Computed values

Formula & Symmetry & Case & Theory & Remark & Electron affinity χ [eV] \\
\hline
KAsF$_6$ & C2/m & (010) facet, 15.4 Å film & HSE06 & - & 3.02 \\
Pb4CdS5 & I4/m & (001) surface, 8.8 Å film & HISS & - & 3.14 \\
ZnPS$_3$ & P$\bar{1}$ & 2D sheet, 1 layer & HSE06+D3 & - & 2.80 \\
NaO & P6$_3$/mmc & (11$\bar{2}$0) facet, 9.2 Å film & PBEsol & - & 1.58 \\
Li$_3$As & P6$_3$/mmc & (0001) facet, 3.9 Å film & PBEsol+D3(BJ) & - & 1.24 \\
PbMgF$_6$ & R$\bar{3}$ & (11$\bar{2}$0) facet, 10.6 Å film & r2SCAN & - & 6.41 \\
TlAg$_2$AsS$_4$ & I222 & (010) facet, 10.2 Å film & r2SCAN & - & 4.14 \\
Pt$_2$SnO$_6$ & C2/m & 2D sheet, 1 layer & HISS+SOC & - & 4.51 \\
ordered InP$_{0.5}$As$_{0.25}$Sb$_{0.25}$ & P3m1 & (11$\bar{2}$0) facet, 8.6 Å film & r2SCAN & - & 3.82 \\
Na$_2$CN$_2$ & C2/m & (100) facet, 11.8 Å film & sX-LDA & - & 1.87 \\
VLa$_2$MgO$_6$ & R$\bar{3}$ & (11$\bar{2}$0) facet, 8.3 Å film & HISS & doubtful: this k-mesh is coarse for a metal & 2.71 \\
ZnCaPH & P6$_3$mc & (11$\bar{2}$0) facet, 6.0 Å film & HISS & - & 2.79 \\